{"formula": "CuCr2S4", "sg": "P2/m", "xc": "DFT-PBE", "calculated bandgap [eV]": 0.00, "observed": "CuCr2S4 (spinel, Fd-3m): band gap 0 eV (metallic, no gap)"}
{"formula": "tetragonal KPF6", "sg": "P4/nmm", "xc": "r2SCAN+rVV10", "ΔE_f [eV atom⁻¹]": -3.02, "observed": "KPF6 (phase not stated): formation enthalpy -2337 kJ/mol"}
{"formula": "cubic Be13Sb", "sg": "Fm-3c", "xc": "r2SCAN+rVV10", "ΔE_f [eV atom⁻¹]": 0.19}
{"formula": "tetragonal Cs3VCl2F4", "sg": "P4/mmm", "xc": "r2SCAN+U", "magnetic moment per atom [μ_B/atom]": 0.00}
{"formula": "tetragonal Cs2NiCoO4", "sg": "I-4", "xc": "r2SCAN+U", "calculated smallest valence-to-conduction band separation at the same k-point [eV]": 1.44}
{"formula": "Mg2P", "sg": "P-3m1", "xc": "DFT (r2SCAN)", "density [g/cc]": 1.91, "E_hull (compound itself excluded from the hull) [meV per atom]": 161, "atomisation energy per atom [eV atom⁻¹]": 2.79}
{"formula": "orthorhombic CsFePO4", "sg": "Pnma", "xc": "DFT (r2SCAN)", "ΔE_f [eV atom⁻¹]": -2.17}
{"formula": "orthorhombic Rb3AgSn4", "sg": "Pmmn", "xc": "DFT-PBE", "magnetic moment per atom [μ_B/atom]": 0.00}